First-principles data

CaSn2S3 (space group P-3m1) / PET-MAD-S 1.6 (machine-learned potential) / arithmetic mean of the Voigt and Reuss shear moduli 31.71 GPa / isotropic Young's modulus in the Voigt–Reuss–Hill (VRH) scheme 80.66 GPa / elastic constant C11 94.95 GPa / elastic constant C12 32.33 GPa / elastic constant C13 45.80 GPa / elastic constant C33 94.12 GPa
Al5IrRh4 (space group P4/mmm, #123) / PET-OMat-S (machine-learned potential) / arithmetic mean of the Voigt and Reuss shear moduli 95.48 GPa / isotropic Young's modulus in the Voigt–Reuss–Hill (VRH) scheme 246.5 GPa / elastic constant C11 300.6 GPa / elastic constant C12 144.7 GPa / elastic constant C13 146.1 GPa / elastic constant C33 294.2 GPa
Cs2CdSe2 (space group Ibam) / MACE-MPA-0 (machine-learned potential) / arithmetic mean of the Voigt and Reuss shear moduli 4.73 GPa / isotropic Young's modulus in the Voigt–Reuss–Hill (VRH) scheme 12.89 GPa / maximum zone-centre phonon frequency ω_max of the modelled cell 163.5 cm⁻¹ / Poisson's ratio from the Hill-averaged bulk and shear moduli 0.362 / polycrystalline longitudinal elastic wave velocity v_l 2.216 km/s / aggregate shear-wave velocity V_S 1.031 km/s
SrAg2Zn2 (space group I4/mmm) / PET-MAD-S 1.6 (machine-learned potential) / arithmetic mean of the Voigt and Reuss shear moduli 16.18 GPa / isotropic Young's modulus in the Voigt–Reuss–Hill (VRH) scheme 44.00 GPa / elastic constant C11 84.08 GPa / elastic constant C12 24.27 GPa / elastic constant C13 47.87 GPa / elastic constant C33 62.27 GPa
Pd4Al7In (space group P-43m) / PET-OMAD-S (machine-learned potential) / arithmetic mean of the Voigt and Reuss shear moduli 33.97 GPa / isotropic Young's modulus in the Voigt–Reuss–Hill (VRH) scheme 92.72 GPa / maximum zone-centre phonon frequency ω_max of the modelled cell 305.6 cm⁻¹ / excess enthalpy over a mechanical mixture of Fm-3m PdAl2 and Fm-3m PdIn2 19.71 meV/atom / Poisson's ratio from the Hill-averaged bulk and shear moduli 0.365 / polycrystalline longitudinal elastic wave velocity v_l 5.267 km/s
IrRu2W (space group Cmcm, #63) / MACE-MPA-0 (machine-learned potential) / arithmetic mean of the Voigt and Reuss shear moduli 201.7 GPa / isotropic Young's modulus in the Voigt–Reuss–Hill (VRH) scheme 515.6 GPa / Poisson's ratio from the Hill-averaged bulk and shear moduli 0.278 / polycrystalline longitudinal elastic wave velocity v_l 6.309 km/s / aggregate shear-wave velocity V_S 3.500 km/s / Debye temperature Θ_D from the average sound velocity 475.2 K
VTaNb2C4 (space group R-3m, #166) / MACE-MPA-0 (machine-learned potential) / arithmetic mean of the Voigt and Reuss shear moduli 188.2 GPa / isotropic Young's modulus in the Voigt–Reuss–Hill (VRH) scheme 473.4 GPa / elastic constant C11 573.3 GPa / elastic constant C12 191.0 GPa / elastic constant C13 224.6 GPa / elastic constant C33 500.4 GPa
RbK2LaBr6 (space group R3) / DFT (PBEsol) / arithmetic mean of the Voigt and Reuss shear moduli 3.65 GPa / isotropic Young's modulus in the Voigt–Reuss–Hill (VRH) scheme 9.96 GPa / elastic constant C11 19.27 GPa / elastic constant C12 12.91 GPa / elastic constant C13 9.42 GPa
Pd2LaSrAs2 (space group P-3m1, #164) / PET-OMat-S (machine-learned potential) / arithmetic mean of the Voigt and Reuss shear moduli 27.04 GPa / isotropic Young's modulus in the Voigt–Reuss–Hill (VRH) scheme 72.14 GPa / elastic constant C11 134.1 GPa / elastic constant C12 85.99 GPa / elastic constant C13 39.05 GPa / elastic constant C33 89.67 GPa
Ru3Ta5 (space group P4/mmm, #123) / MACE-MPA-0 (machine-learned potential) (remark: doubtful: the cell is unstable against strain in DFT) / arithmetic mean of the Voigt and Reuss shear moduli 63.84 GPa / isotropic Young's modulus in the Voigt–Reuss–Hill (VRH) scheme 177.0 GPa / elastic constant C11 319.6 GPa / elastic constant C12 230.0 GPa / elastic constant C13 223.1 GPa / elastic constant C33 345.3 GPa
PdCo2Mn (space group P4mm, #99) / PET-OMat-S (machine-learned potential) / arithmetic mean of the Voigt and Reuss shear moduli 57.75 GPa / isotropic Young's modulus in the Voigt–Reuss–Hill (VRH) scheme 154.3 GPa / elastic constant C11 239.3 GPa / elastic constant C12 66.38 GPa / elastic constant C13 155.6 GPa / elastic constant C33 211.3 GPa
Ba3SrAsSe2I (space group Pm) / DFT (PBEsol) / arithmetic mean of the Voigt and Reuss shear moduli 20.11 GPa / isotropic Young's modulus in the Voigt–Reuss–Hill (VRH) scheme 50.69 GPa / maximum zone-centre phonon frequency ω_max of the modelled cell 149.4 cm⁻¹ / excess enthalpy over a mechanical mixture of P2/m Ba4AsSe2I and P2/m Sr4AsSe2I 9.522 meV/atom / Poisson's ratio from the Hill-averaged bulk and shear moduli 0.260 / polycrystalline longitudinal elastic wave velocity v_l 3.530 km/s
CaNaAsO4 (space group I-4, #82) / SevenNet-0 (machine-learned potential) / arithmetic mean of the Voigt and Reuss shear moduli 12.89 GPa / isotropic Young's modulus in the Voigt–Reuss–Hill (VRH) scheme 34.63 GPa / elastic constant C11 59.50 GPa / elastic constant C12 29.49 GPa / elastic constant C13 29.40 GPa / elastic constant C33 42.25 GPa
BiYCsH (space group P3m1, #156) / PET-MAD-S 1.6 (machine-learned potential) / arithmetic mean of the Voigt and Reuss shear moduli 6.89 GPa / isotropic Young's modulus in the Voigt–Reuss–Hill (VRH) scheme 18.30 GPa / elastic constant C11 33.80 GPa / elastic constant C12 17.72 GPa / elastic constant C13 12.73 GPa / elastic constant C33 17.77 GPa
CoNiGeSi3 (space group R3m) / SevenNet-l3i5 (machine-learned potential) / arithmetic mean of the Voigt and Reuss shear moduli 31.98 GPa / isotropic Young's modulus in the Voigt–Reuss–Hill (VRH) scheme 89.97 GPa / elastic constant C11 211.8 GPa / elastic constant C12 142.9 GPa / elastic constant C13 133.1 GPa / elastic constant C33 203.7 GPa
ordered Ga1.5Al0.5P0.5As0.5Bi (space group Pmm2, #25) / DFT (PBEsol) / arithmetic mean of the Voigt and Reuss shear moduli 29.06 GPa / isotropic Young's modulus in the Voigt–Reuss–Hill (VRH) scheme 74.21 GPa / maximum zone-centre phonon frequency ω_max of the modelled cell 373.1 cm⁻¹ / excess enthalpy over a mechanical mixture of Pmm2 Ga3AlPAs3 and Pmm2 Ga3AlPBi3 53.14 meV/atom / Poisson's ratio from the Hill-averaged bulk and shear moduli 0.277 / polycrystalline longitudinal elastic wave velocity v_l 3.953 km/s
PtRh2W3 (space group P4/mmm, #123) / SevenNet-0 (machine-learned potential) / arithmetic mean of the Voigt and Reuss shear moduli 55.84 GPa / isotropic Young's modulus in the Voigt–Reuss–Hill (VRH) scheme 159.4 GPa / elastic constant C11 514.8 GPa / elastic constant C12 235.8 GPa / elastic constant C13 331.8 GPa / elastic constant C33 469.4 GPa
ordered Sn0.6Ge0.2Si0.2 (space group R3m, #160) / GFN1-xTB (tight binding) / arithmetic mean of the Voigt and Reuss shear moduli 18.53 GPa / isotropic Young's modulus in the Voigt–Reuss–Hill (VRH) scheme 50.68 GPa / elastic constant C11 92.11 GPa / elastic constant C12 60.77 GPa / elastic constant C13 42.05 GPa / elastic constant C33 100.8 GPa
ferroelectric LiTaO3 (space group R3c) / DFT (PBEsol) / arithmetic mean of the Voigt and Reuss shear moduli 91.41 GPa / isotropic Young's modulus in the Voigt–Reuss–Hill (VRH) scheme 222.3 GPa / elastic constant C11 234.8 GPa / elastic constant C12 50.45 GPa / elastic constant C13 85.26 GPa / elastic constant C33 275.0 GPa; vs measured: shear modulus = 92.02 GPa (trigonal, 298 K, Hill average of measured adiabatic single-crystal elastic constants), Young's modulus = 200 GPa (approximate value), C11 = 228 GPa (single crystal, 298 K, constant field), C12 = 47 GPa (single crystal, 298 K, constant field), C13 = 80 GPa (single crystal, 298 K, constant field), C33 = 271 GPa (single crystal, 298 K, constant field)
In4GaP4As (space group I-4m2) / PET-OMat-S (machine-learned potential) / arithmetic mean of the Voigt and Reuss shear moduli 32.43 GPa / isotropic Young's modulus in the Voigt–Reuss–Hill (VRH) scheme 82.11 GPa / elastic constant C11 107.8 GPa / elastic constant C12 22.71 GPa / elastic constant C13 44.26 GPa / elastic constant C33 88.29 GPa
Zr3TaCN3 (space group Pmm2, #25) / PET-OMat-S (machine-learned potential) / arithmetic mean of the Voigt and Reuss shear moduli 136.3 GPa / isotropic Young's modulus in the Voigt–Reuss–Hill (VRH) scheme 346.5 GPa / Poisson's ratio from the Hill-averaged bulk and shear moduli 0.271 / polycrystalline longitudinal elastic wave velocity v_l 7.005 km/s / aggregate shear-wave velocity V_S 3.928 km/s / Debye temperature Θ_D from the average sound velocity 569.3 K
MgMn3Se3Te (space group P3m1) / MACE-MPA-0 (machine-learned potential) (remark: not the ground state) / arithmetic mean of the Voigt and Reuss shear moduli 14.00 GPa / isotropic Young's modulus in the Voigt–Reuss–Hill (VRH) scheme 37.86 GPa / elastic constant C11 63.99 GPa / elastic constant C12 35.37 GPa / elastic constant C13 30.51 GPa / elastic constant C33 62.76 GPa
LiCsTeCl6 (space group P312, #149) / DFT (PBEsol) / arithmetic mean of the Voigt and Reuss shear moduli 5.35 GPa / isotropic Young's modulus in the Voigt–Reuss–Hill (VRH) scheme 14.15 GPa / elastic constant C11 22.21 GPa / elastic constant C12 9.85 GPa / elastic constant C13 9.37 GPa
MgCa2NSb (space group P4/mmm, #123) / DFT-LDA / arithmetic mean of the Voigt and Reuss shear moduli 59.57 GPa / isotropic Young's modulus in the Voigt–Reuss–Hill (VRH) scheme 140.8 GPa / elastic constant C11 154.4 GPa / elastic constant C12 18.33 GPa / elastic constant C13 42.91 GPa / elastic constant C33 149.3 GPa